DFT results

* Hf2TiSnSe8 [C2/m]: r2SCAN density of states within about 0.4 eV of the Fermi energy 0.194 states/eV per atom
* In2Sn5TiO2 [I4/mmm, No. 139]: r2SCAN+D3(BJ) density of states within about 0.4 eV of the Fermi energy 0.473 states/eV per atom
* WSO2 [Cmmm]: r2SCAN density of states within about 0.4 eV of the Fermi energy 0.256 states/eV per atom, ω_max(Γ) of the simulation cell 930.3 cm⁻¹
* arsenic [P-3m1, No. 164]: r2SCAN density of states within about 0.4 eV of the Fermi energy 0.122 states/eV per atom
* Zr2PSe2 [C2/m, No. 12]: r2SCAN+D3(BJ) density of states within about 0.4 eV of the Fermi energy 0.306 states/eV per atom, ω_max(Γ) of the simulation cell 377.4 cm⁻¹
* titanium trialuminide [Fmmm, No. 69]: HSE06 density of states within about 0.4 eV of the Fermi energy 0.342 states/eV per atom
* Al9WTi2 [Fmmm, No. 69]: BEEF-vdW density of states within about 0.4 eV of the Fermi energy 0.305 states/eV per atom
* Pt10WCr [I4/mmm, No. 139]: r2SCAN+rVV10 density of states within about 0.4 eV of the Fermi energy 1.032 states/eV per atom, spin polarisation of the electronic states near the Fermi level -4.51 %, largest atomic spin magnetic moment 2.380 μB
* BiSnBa2 [P4/mmm, No. 123]: r2SCAN+SOC density of states within about 0.4 eV of the Fermi energy 0.510 states/eV per atom
* PtPdCd2H8 [C2/m, No. 12]: HSE06 density of states within about 0.4 eV of the Fermi energy 0.046 states/eV per atom
* B3AlN3As [Pm]: HSE06 density of states within about 0.4 eV of the Fermi energy 0.113 states/eV per atom, ω_max(Γ) of the simulation cell 1167 cm⁻¹
* CuPb2As3 [Cc]: LDA density of states within about 0.4 eV of the Fermi energy 0.260 states/eV per atom
* Al4CuSi [I41/amd, No. 141]: r2SCAN density of states within about 0.4 eV of the Fermi energy 0.291 states/eV per atom
* NbTi3C [Pm-3m, No. 221]: HSE06 density of states within about 0.4 eV of the Fermi energy 0.809 states/eV per atom, ω_max(Γ) of the simulation cell 607.8 cm⁻¹
* B6C [R-3m]: LDA density of states within about 0.4 eV of the Fermi energy 0.162 states/eV per atom
* GaPt2Lu2 [C2/m, No. 12]: r2SCAN+SOC density of states within about 0.4 eV of the Fermi energy 0.553 states/eV per atom
* Al3Ga2Zr [P-4m2, No. 115]: mBEEF density of states within about 0.4 eV of the Fermi energy 0.385 states/eV per atom
* YAu2In [I4/mmm]: r2SCAN density of states within about 0.4 eV of the Fermi energy 0.382 states/eV per atom, ω_max(Γ) of the simulation cell 163.4 cm⁻¹
* LuY3B4 [Cm, No. 8]: r2SCAN density of states within about 0.4 eV of the Fermi energy 0.592 states/eV per atom, ω_max(Γ) of the simulation cell 936.5 cm⁻¹, formation energy referenced to the Cmcm phases of YB and LuB 4.074 meV atom⁻¹
* AgCu3Nb2 [P-6m2, No. 187]: rSCAN density of states within about 0.4 eV of the Fermi energy 0.361 states/eV per atom
* Zr2Ti3VO2 [Imm2]: PBEsol density of states within about 0.4 eV of the Fermi energy 0.708 states/eV per atom, G_Hill 81.05 GPa, isotropic Young's modulus in the Voigt–Reuss–Hill (VRH) scheme 208.6 GPa, ω_max(Γ) of the simulation cell 539.6 cm⁻¹, formation energy referenced to the Cmmm phases of ZrTi2O and ZrV2O -0.004 meV atom⁻¹, ν (Hill average) 0.287
* Pt4S5Te3 [P3m1, No. 156]: MVS density of states within about 0.4 eV of the Fermi energy 0.182 states/eV per atom
* RhPdBi4 [P2/m, No. 10]: WC density of states within about 0.4 eV of the Fermi energy 0.325 states/eV per atom
* GaAl5N5P [P3m1], +3% biaxial strain in the (0001) plane: PBEsol density of states within about 0.4 eV of the Fermi energy 0.047 states/eV per atom, E(ε) − E(0) 19.13 meV atom⁻¹, average in-plane stress (σxx + σyy)/2 (tensile > 0) 8.243 GPa